r2SCAN+rVV10 gives a loss peak (mostly the wag of CH2 bonded to C and Ir) in the infrared difference spectrum (after less before, reacting groups only, field normal to the surface, 20 cm-1 line width) of the step Et* + H* → C2H6 (earlier: C2H6 dissociates at a bond to H) on bare (111)-oriented Ir (1.0 nm² cell) (remark: such values missed their lab check in r2SCAN+rVV10; the product may have lower forms) a harmonic wavenumber of 1160 cm-1.
rev-vdW-DF2 predicts that Mg-doped Mo(111) (one substitutional dopant, site 0.7 Å below the surface) (remark: this method missed its lab check on pure metals) has a substitution energy (Mg taken from solid Mg, Mo returned to solid Mo) of 0.50 eV and a segregation energy (from the like site 5.2 Å deep, negative if this site is favored) of -0.79 eV.
HSE06 (relaxed in HSE06) predicts that amorphous indium gallium zinc oxide (In:Ga:Zn = 3:1:1 in atomic ratio) with interstitial hydrogen (168-atom sample no. 2) (remark: a learned potential made the glass; the activation energy is too high, to judge by measurements) has a long-range migration barrier from the deepest site (charge +1) of 1.29 eV.
HSE06 on r2SCAN geometries predicts that bulk GaP (F-43m) in which Cd substitutes for 6.25% of the Ga (N_Cd = 1.5×10²¹ cm⁻³) (periodic array of neutral dopants, at the undoped r2SCAN lattice, no spin-orbit coupling) (remark: not checked against measurements) has a Fermi level below the valence band edge of 0.296 eV and a Fermi level below the conduction band edge of 2.473 eV.
r2SCAN+rVV10 predicts that the RuO2/o-Hf0.5Zr0.5O2/RuO2 stack in short circuit ((001)-oriented Pca2_1 film, O-terminated (100) electrodes) (8 cation planes thick, ordered alloy, rutile RuO2 strained to fit the film, abrupt single-domain model, polarization counted from cubic fluorite, with 1 O added for each outermost cation at its top interface, polarized away from the top interface, planes counted from the interface that the polarization points away from) (remark: not checked against measurements) has a density of states at the Fermi level in cation plane 7 of 0.0025 per eV per cation and a density of states at the Fermi level in cation plane 8 of 0.049 per eV per cation.
r²SCAN gives the (H_{i}–Cl_{Te}) defect complex in cadmium telluride (charge 0, Cs symmetry, local vibrational mode: the 3rd highest of 4, a bend or wag of H across its bonds to Cd and Cd) a share of the mode's kinetic energy (on the defect's H) of 0.99 and an angle of the motion from a ⟨110⟩ direction (for the defect's H) of 0 degrees.
r²SCAN gives an O atom (bonded to 2 In and 1 Ga; 2.77 Å from the defect) at interstitial H (charge -1; as H on metal; nearest metals Ga at 1.6 Å, Ga at 2.0 Å, Ga at 2.9 Å, Ga at 3.0 Å and In at 3.1 Å) in indium gallium oxide (amorphous, 1 In per 2 Ga) (remark: not checked against measurements; a learned potential made the glass; usually not the lowest form at this charge; without the cell's charged background, about 0.2 eV higher per unit of positive charge; with the core hole its sign may differ) an initial-state O 1s binding-energy shift (relative to its element's mean in the defect-free film) of -0.47 eV and an initial-state O 1s binding-energy shift (relative to the same atom without the defect) of -0.19 eV.
PBEsol gives diffusion of Al along the coincidence interface between Ir(111) and Ti-terminated TiN(111) (matched at 16:13 surface cells, rotated by 13.9°, TiN strained by 0.8% and 0.8%) (remark: the same calculation in r2SCAN missed its lab check; an idealized interface; metastable, as the host can rebuild around the defect) a segregation energy from its most stable site in bulk Ir (negative if bound) of -0.06 eV.
ωB97X-D3(BJ) predicts that the reactant complex (RC) for the ligand-exchange reaction HfH2F2 + BH3 → HfH3F + BH2F in the gas phase (singlet) has a H-B Mayer bond order (additional bond between the two reactants) of 0.69 and a total Hirshfeld charge on the first reactant's atoms of 0.14 e.
HSE06 gives the point defect Lu_{Hf} in polar orthorhombic hafnium oxide in Pca2_1, #29 (charge 0, spin 1/2, about C1 symmetry, nucleus: Hf with 7 O at 2.05 to 2.20 Å, 3.17 Å from the atom with the most spin) (remark: a lower, rearranged state exists; the defect's images may have set the spin's place; the electron may be partly the host's own) a net spin on the atom (in its Voronoi cell) of -0.006 electrons and a net d spin on the atom (in its PAW sphere) of -0.006 electrons.
r2SCAN+rVV10//rev-vdW-DF2 predicts that Ni-covered NiAl(100) surface with Al termination (atomic Ni adlayer) (1.0 nm² cell) (remark: not checked against measurements; may include the slab's own magnetism; the program warned about an electronic state) has a mean formation energy per adsorbate (4.0 per nm², against Ni(s)) of -0.26 eV, a mean formation energy per adsorbate (6.0 per nm², against Ni(s)) of -0.23 eV, a mean formation energy per adsorbate (8.0 per nm², against Ni(s)) of -0.20 eV and a mean formation energy per adsorbate (20.1 per nm², against Ni(s)) of 0.03 eV.
r²SCAN predicts that F trapped at a vacancy of B in hexagonal zirconium diboride in P6/mmm, #191 (F next to 3 Zr and 4 B) (remark: not checked against measurements) has a binding energy of interstitial F to the vacancy (positive if they attract, without zero-point energy) of 3.35 eV and a binding energy of interstitial F to the vacancy (positive if they attract, with zero-point energy) of 3.36 eV.